Simulation summary

Calculations on rhombohedral Co4FeGa2Mn in R3m (+3.6% (11-20) biaxial strain, out-of-plane dimension fixed) with MACE-MPA-0 (machine-learned potential) yield a strain energy of 36.83 meV atom⁻¹ and a half-trace of the in-plane stress tensor (compression negative) of 12.50 GPa.